According to r2SCAN+rVV10//rev-vdW-DF2, the reaction Ir(acac)(CO)* → Ir(acac)* + CO* on Si-terminated IrSi(011) (axes b < a < c) (acac: acetylacetonate) (remark: the same calculation in rev-vdW-DF2 missed its lab check) has an activation barrier from the adsorbed reactant of 1.67 eV.
At the RPBE//r2SCAN+rVV10 level, the etch step (*O)3Si(OH) + H2O(g) + H2O(g) → (*O)2Si(OH)2 + *OH + H2O(g) (H2O breaking the Si-O back bond, with a second H2O as the proton's relay) on α-cristobalite SiO2(101) with 4.9 × 10¹⁴ NH2 cm⁻² (1.63 nm² cell) (remark: r2SCAN+rVV10 missed its lab check on barriers; a better way to the gas may need less; a lower path may exist; the surface is metastable, as it has a lower form) shows an overall barrier (largest rise from any state to a later one, desorption included) of 2.12 eV.
At the PBEsol (partly with r2SCAN force constants) + T-matrix and Boltzmann transport level, interstitial Li in diamond (C) (neutral, 1 unpaired electron, 1e20 defects/cm³) (remark: the same calculation in r2SCAN missed its lab check; leaves out scattering by the defect's spin or reorientation; from a small supercell, whose images affect the defect strongly) shows a mean phonon-defect scattering rate from the force-constant change alone (4 THz) of 0.16 ns⁻¹, a mean phonon-defect scattering rate from the force-constant change alone (6 THz) of 0.88 ns⁻¹, a mean phonon-defect scattering rate from the force-constant change alone (8 THz) of 3.3 ns⁻¹, a mean phonon-defect scattering rate from the force-constant change alone (12 THz) of 26 ns⁻¹, a mean phonon-defect scattering rate from the force-constant change alone (16 THz) of 81 ns⁻¹ and a mean phonon-defect scattering rate from the force-constant change alone (24 THz) of 84 ns⁻¹.
According to r2SCAN with HSE06 band edges, interstitial K in InAlP2 [P-4m2] (with the pure elements as reservoirs) (remark: a lower state may be missing; not checked against measurements) has a formation energy with Fermi level in mid gap of 2.66 eV and a most stable charge with Fermi level in mid gap of 1 e.